| Formula | Method | Energy from the start [eV] |
|---|---|---|
| Si: the Si(001) surface with 6 F added, structure 471c60 | PBEsol | -1.66 |
| HfO2: the (−111) surface of monoclinic HfO2 with 1 C, 1 O and 2 H added, structure 25d48f | PBEsol | -1.41 |
| AlN: AlN with 3 N, 1 Sc and 1 Si added, and 2 Al removed, in charge state +1, structure 4ff747 | r2SCAN | -0.41 |
| Al2O3: the α-Al2O3(0001) surface with 2 Cl and 2 H added, and 1 O removed, structure d42541 | PBEsol | -0.23 |
| GaN: GaN with 1 Mg, 2 O and 1 H added, and 1 N removed, in charge state −2, structure 595bc6 | PBEsol | -0.73 |
| MoS<sub>2</sub> monolayer with 2 S removed and 2 C and 2 H added (configuration 814246) | PBEsol | -0.15 |
| WSe2: monolayer WSe2 with 2 O added and 1 Se removed, structure 75abbe | PBEsol | -0.08 |
| SiO2: α-quartz with 2 H added, structure e60bbc | PBEsol | -2.62 |
| SiC: 4H-SiC with 2 C and 1 O added, and 1 Si removed, in charge state −1, structure 74d7f4 | r2SCAN | -0.41 |
| Ge: germanium with 1 B, 1 C and 1 H added, and 2 Ge removed, structure b6e12f | PBEsol | -0.43 |
| BN: monolayer hexagonal BN with 1 Al and 4 C added, and 1 B removed, structure 0e6c6d | PBEsol | 1.09 |
| TiN: the TiN(001) surface with 1 Hf, 1 N and 2 H added, structure fde39c | r2SCAN | -0.40 |
| In2O3: In2O3 with 2 Ga, 1 O and 1 Si added, and 3 In removed, in charge state −1, structure b0fe9b | PBEsol | 0.72 |
| MgO: MgO with 1 B, 1 C and 1 H added, and 1 O removed, in charge state +2, structure 86f74a | r2SCAN | -2.18 |
| Cu: the Cu(100) surface with 1 Cu and 2 Si added, structure 831f54 | PBEsol | -0.15 |